Calculations on orthorhombic O2PTi3 (space group Cmcm) with PBE yield a ΔE_f of -1.99 eV/atom.

Calculations on monoclinic B4O5S (space group Cc) with PBE yield a ΔE_f of -2.05 eV/atom.